AsNS2F6 in C2/m, no. 12 was studied in r2SCAN+D3(BJ), where its lowest optical phonon at the zone centre (negative if imaginary) equals 57.78 cm⁻¹.
Within BEEF-vdW, HfZrIn in P4/nmm, no. 129 (-2.4% biaxial strain in the (110) plane) is found to have a volume of 22.7 Å³ per atom.
Pd2AgAs in Fm-3m, no. 225 was studied in DFT-HSE06, where its lowest optical phonon at the zone centre (negative if imaginary) equals 96.78 cm⁻¹.
InGaAlN3 in P3m1, no. 156 was studied in BLYP (remark: doubtful: it includes the strain energy of another functional's geometry), where its formation energy equals -0.46 eV per atom.
antiperovskite La3InO in Pm-3m, no. 221 (at 1 GPa) was studied in DFT-HSE06, where its computed band gap equals 0.00 eV. Measurements on La3InO (perovskite, Pm-3m) at ambient pressure find a band gap of 0 eV (a metal, no gap).
CsGaSe2 in C2/c, no. 15 was studied in optB88-vdW, where its computed band gap equals 2.30 eV.
In5Ga2P5As2 in R3m, no. 160 (at 1 GPa) was studied in WC, where its computed band gap equals 0.17 eV.
Within DFT-PBEsol, SnGeSi8 in R3m is found to have a formation energy of 0.07 eV per atom.
Y2Au2Te in P-6m2, no. 187 was studied in DFT-PBEsol, where its density equals 9.033 g/cm³, its mean distance to the nearest neighbour equals 2.948 Å, its lattice constant a equals 4.561 Å, its lattice constant c equals 7.135 Å and its mean distance from the Au site to its 3 nearest neighbours equals 2.634 Å.
Within SevenNet-l3i5 (machine-learned potential), BaCu in R-3m, no. 166 is found to have a volume of 36.1 Å³ per atom.
W6AlSi in Pm-3, no. 200 was studied in SevenNet-0 (machine-learned potential), where its longitudinal speed of sound in a polycrystal equals 5.229 km/s, its transverse speed of sound in a polycrystal equals 2.422 km/s and its elastic Debye temperature equals 326.1 K.
Within HSE06+D3(BJ), Zr2SSeTe2 in P3m1, no. 156 (-0.8% uniaxial strain along [11-20]) is found to have a volume of 25.2 Å³ per atom.
Within DFT-r2SCAN, La3Zn2 in Immm, no. 71 is found to have a density of states within about 0.2 eV of the Fermi level of 1.194 states/eV per atom, a Drude plasma energy (mean over directions) of 3.070 eV and a resistivity times mean free path, ρλ (mean over directions) of 16.25 10⁻¹⁶ Ω m².
ordered AlP0.5Sb0.5 in C2/m, no. 12 was studied in HSE12s, where its volume equals 19.3 Å³ per atom.
CdI2-type SiS2 in P-3m1 was studied in DD-r2SCANH, where its computed band gap equals 2.53 eV.
ZrTaFe2 in P4/mmm, no. 123 was studied in SevenNet-0 (machine-learned potential), where its volume equals 15.3 Å³ per atom.